Within r²SCAN, SbNiF6 (R-3) is found to have a refractive index at 589 nm of 2.223, an extinction coefficient at 589 nm of 1.079, a refractive index at 193 nm of 1.587 and an extinction coefficient at 193 nm of 0.512.

BeS (P-3m1) was studied in rev-vdW-DF2, where its electron effective mass equals 0.53 electron masses.

Cs2HfF4Br2 (C2/m) (+3% biaxial strain in the (001) plane, other dimensions held) was studied in r²SCAN, where its energy relative to the unstrained cell equals 3.770 meV/atom and its mean in-plane stress, positive in tension equals 0.895 GPa.

Within r²SCAN, Y2CoCrO6 (R-3) (remark: doubtful) is found to have a formation energy of -2.80 eV per atom.

Hf5Hg4Al (P4/mmm) (on the lattice of Hf5Zn4Al) was studied in r²SCAN, where its mean distance to the nearest neighbour equals 2.836 Å and its mean distance from the Hg site to its first shell of neighbours equals 2.984 Å.

V2W3O12 (Pbcn, no. 60) was studied in r²SCAN, where its magnetic moment equals 0.24 μB per atom.

Within SG4, Rb2PbSn2Se4 (C2/m, no. 12) (remark: doubtful: it includes the strain energy of another functional's geometry) is found to have a formation energy of -0.69 eV per atom.

CoNiGe2Si2 (R3m, no. 160) (+1% (0001) biaxial strain) was studied in r²SCAN, where its volume equals 13.9 Å³ per atom.

In3Al2BP6 (P3m1) (at 4.5 GPa) was studied in HSE, where its volume equals 20.5 Å³ per atom.

Co4AuGa5 (P4/mmm) was studied in r²SCAN, where its reflectance at 589 nm equals 48.67 %, its refractive index at 589 nm equals 2.769, its extinction coefficient at 589 nm equals 2.716, its refractive index at 193 nm equals 2.225 and its extinction coefficient at 193 nm equals 2.502.

CdSnAs2 (cadmium tin arsenide) (Ama2, no. 40) (+1.5% (001) biaxial strain) was studied in TM, where its density of states within about 0.4 eV of the Fermi level equals 0.131 states/eV per atom.

Within r²SCAN, Ba3NiNb2O9 (barium nickel niobate) (P-3m1, no. 164) (under uniaxial strain of -2.25% in the [11-20] direction) (remark: doubtful) is found to have a hole mass (harmonic mean over directions) of 3.334 m_e.

KRuS3 (R-3m) was studied in rMGGAC (remark: doubtful: the cells may differ in a second way, such as a distortion that only some of them made, so their differences needn't come from the stated change), where its reflectance at 589 nm equals 32.48 %, its refractive index at 589 nm equals 2.373, its extinction coefficient at 589 nm equals 1.637, its refractive index at 193 nm equals 2.186 and its extinction coefficient at 193 nm equals 1.101.

TaCo2 (Fd-3m, no. 227) (+1.5% (001) biaxial strain) was studied in HSE, where its magnetic moment equals 1.41 μB per atom.

Within r²SCAN, Li2SrSe2 (P-3m1) is found to have a calculated band gap of 3.42 eV.

Within r²SCAN, Pd4CuGa (C2/m, no. 12) is found to have a mean distance from the Ga site to its 12 nearest neighbours of 2.677 Å.